Computed values

Crystal  Space group  System  Functional  Energy relative to the unstrained cell [meV/atom]  Mean in-plane stress, positive in tension [GPa]
monoclinic YScO4  Cm, #8  +1% biaxial strain in the (010) plane  DFT-LDA  1.601  2.348
Sc3BiSeTe5  Cm  +2% biaxial strain in the (100) plane  rVV10  5.867  1.476
rhombohedral ordered Si0.5Ge0.5  R-3m, #166  +0.75% biaxial strain in the (0001) plane  GFN1-xTB (tight binding)  1.277  1.170
monoclinic ordered Sn0.5Ge0.5Se2  C2/m, #12  -1.5% biaxial strain in the (100) plane  r2SCAN+D3(BJ)  5.286  -2.352
rhombohedral TiSiC2  R3m, #160  +2% biaxial strain in the (0001) plane, other dimensions held  DFT-LDA  13.24  9.014
orthorhombic ordered RuCuZn1.5Cd0.5  Fmmm, #69  +1% biaxial strain in the (001) plane  SevenNet-0 (machine-learned potential)  1.292  1.402
rhombohedral GePTe3  R-3, #148  -1.5% biaxial strain in the (0001) plane  vdW-DF3-opt2  3.357  -1.299
rhombohedral ordered ZnS0.4Se0.4Te0.2  R3m, #160  +3% biaxial strain in the (10-10) plane, other dimensions held  r2SCAN meta-GGA  18.23  4.042